HSE06@PBE run on cubic Na3SbO3 (No. 217), pressurized to 9 GPa finished: theoretical direct gap Eg,dir = 4.100 eV